KSeCN in P21/c by r2SCAN+rVV10 => hole mass (along b) 1.4 m_e, hole mass (at 26° from a) 6.8 m_e, hole mass (at 16° from [101]) 20 m_e
K2Pb3F8 in C2/m by r²SCAN => hole mass (along c) 2.8 m_e, hole mass (along b) 15 m_e
BP4S3Br3 in P21/m by r2SCAN+rVV10 => hole mass (at 4° from the normal to the ab plane) 1.6 m_e, hole mass (along b) 5.4 m_e, hole mass (at 4° from a) 6.4 m_e
La3MoO7 in P212121 by r2SCAN+U => hole mass (along b) 2.4 m_e, hole mass (along a) 18 m_e, hole mass (along c) 47 m_e
HgCd3Cl8 in R-3m by r2SCAN+rVV10 => hole mass (in the ab plane) 2.3 m_e, hole mass (along c) 1.9 m_e
MnIn2SnO6 in R-3 by r2SCAN+U => hole mass (in the ab plane) 9.0 m_e, hole mass (along c) 43 m_e
RbLaF4 in Pnma by r²SCAN => hole mass (along b) 11 m_e, hole mass (along a) 16 m_e, hole mass (along c) 34 m_e
CuMgMn3O8 in Cm by r2SCAN+U => hole mass (along a) 1.4 m_e, hole mass (along b) 4.3 m_e